Calculated properties

According to PBE, scheelite-type potassium perruthenate has a total magnetic moment per atom of 0.16 Bohr magnetons per atom.

At the SCAN level, D03-ordered triiron aluminide shows a total magnetic moment per atom of 1.83 Bohr magnetons per atom. In experiments on it, the saturation moment per atom is 1.3 μB.

At the PBEsol level, VAl3O6 in R3 shows a total magnetic moment per atom of 0.20 Bohr magnetons per atom.

At the PBE level, ordered Sr0.5Ca0.5CoO2 in I4/mmm, No. 139 (+1.5% biaxial strain in the (110) plane, other dimensions held) shows a total magnetic moment per atom of 0.54 Bohr magnetons per atom.

At the WC level, MnFe2 in P-3m1, No. 164 (+1.5% biaxial strain in the (0001) plane, other dimensions held) shows a total magnetic moment per atom of 1.71 Bohr magnetons per atom.

According to PBE, a two-dimensional (2D) nanosheet of chromium diselenide (+1% uniaxial strain in its plane, at right angles to a shortest lattice vector) has a total magnetic moment per atom of 0.71 Bohr magnetons per atom.

According to LAK, CoMgF4 in Cmmm, No. 65 has a total magnetic moment per atom of 0.50 Bohr magnetons per atom.

According to PBE+U, KNaCoO2 in Cccm, No. 66 has a total magnetic moment per atom of 0.00 Bohr magnetons per atom.

At the vdW-DF-cx level, L12 Fe3Pd in Pm-3m, No. 221 shows a total magnetic moment per atom of 2.08 Bohr magnetons per atom.

At the LDA level, RuCo3Si4 in R3 (-1% biaxial strain in the (0001) plane) shows a total magnetic moment per atom of 0.06 Bohr magnetons per atom.

According to HSE03, potassium hexafluoroiridate(IV) in P-3m1, No. 164 has a total magnetic moment per atom of 0.11 Bohr magnetons per atom.

According to PBE, Ni2MnTl in Fm-3m, No. 225 has a total magnetic moment per atom of 1.07 Bohr magnetons per atom.

According to PBE, MoFeB2 in Pmc2_1, No. 26 (+2% biaxial strain in the (100) plane) has a total magnetic moment per atom of 0.37 Bohr magnetons per atom.

According to PBE+U, RbMgCrF7 in Cmcm, No. 63 has a total magnetic moment per atom of 0.20 Bohr magnetons per atom.

At the PBE level, NiPd in R-3m shows a total magnetic moment per atom of 0.52 Bohr magnetons per atom.

At the PBE level, La2MnVO6 in P4/mmm, No. 123 shows a total magnetic moment per atom of 0.51 Bohr magnetons per atom.

According to LDA, Ta3VO8 in P2/m, No. 10 (+2% biaxial strain in the (001) plane) has a total magnetic moment per atom of 0.21 Bohr magnetons per atom.

According to SCAN, CsCl-type iron rhodium has a total magnetic moment per atom of 2.20 Bohr magnetons per atom. In the lab, it shows a saturation moment per atom of 1.85 μB (CsCl-type, polycrystal, 52.0 at.% Rh; high-temperature ferromagnetic phase, extrapolated to 0 K, magnetization).

According to PBEsol, Be12V in I4/mmm (+1% biaxial strain in the (001) plane, other dimensions held) has a total magnetic moment per atom of 0.03 Bohr magnetons per atom.

At the PBE level, MnNbP2 in P-3m1, No. 164 (at 3 GPa) shows a total magnetic moment per atom of 0.47 Bohr magnetons per atom.

At the r2SCAN level, Zn4V2O9 in P-3c1, No. 165 shows a total magnetic moment per atom of 0.00 Bohr magnetons per atom.

At the LDA level, CrTaTe4 in P2/m (+1% uniaxial strain along [010]) shows a total magnetic moment per atom of 0.43 Bohr magnetons per atom.

At the PBE+U level, LiNiF3 in R-3 shows a total magnetic moment per atom of 0.00 Bohr magnetons per atom.

At the r2SCAN+rVV10 level, Mo3VS8 in P-6m2, No. 187 shows a total magnetic moment per atom of 0.08 Bohr magnetons per atom.

At the PBE level, FeNi3B4 in Pm, No. 6 (+5.4% shear strain between [010] and [001]) shows a total magnetic moment per atom of 0.08 Bohr magnetons per atom.

At the PBE level, PdNi2 in Immm, No. 71 shows a total magnetic moment per atom of 0.58 Bohr magnetons per atom.

According to PBEsol, Ba2MnNiO6 in P4/mmm, No. 123 (+0.5% uniaxial strain along [110]) has a total magnetic moment per atom of 0.41 Bohr magnetons per atom.

At the PBE+U level, KMn4O5F in P-4m2, No. 115 shows a total magnetic moment per atom of 0.00 Bohr magnetons per atom.

According to r2SCAN, VNbAs2Cl2 in P2/m, No. 10 (+2% biaxial strain in the (010) plane) has a total magnetic moment per atom of 0.00 Bohr magnetons per atom.

At the PBE level, La2Mn2N3Cl3 in P-6m2, No. 187 shows a total magnetic moment per atom of 0.74 Bohr magnetons per atom.

At the LAK level, Fe4Co2PtNi in Amm2, No. 38 shows a total magnetic moment per atom of 2.09 Bohr magnetons per atom.

According to PBEsol, ScZrVMn in Pmmm, No. 47 (remark: not the ground state) has a total magnetic moment per atom of 1.02 Bohr magnetons per atom.